## SnSiO<sub>4</sub> [Cmmm, orthorhombic], -4.5% biaxial strain in the (001) plane, other dimensions held
rigid-ion Morse (force field) results
energy relative to the unstrained structure: 88.66 meV per atom
half-trace of the in-plane stress tensor (compression negative): -34.79 GPa

## NbCu<sub>2</sub>TlS<sub>4</sub> [Ama2, orthorhombic]
hybrid DFT (HSE06) results
crystallographic density D<sub>x</sub>: 4.550 g/cc
mean distance to the closest neighbouring atom: 2.404 Å
unit cell dimension a: 7.571 Å
lattice constant b: 19.04 Å
lattice parameter c: 5.596 Å
mean interatomic distance between thallium and its 19 nearest neighbouring atoms: 4.032 Å

## PbGe<sub>5</sub> [P6<sub>3</sub>mc, hexagonal]
WC results
remark: doubtful: it includes the strain energy of another functional's geometry
ΔH<sub>f</sub>: 0.16 eV atom⁻¹

## AgZr2Al [P4/mmm]
DFT (PBEsol) results
Debye temperature from elastic constants: 334.7 K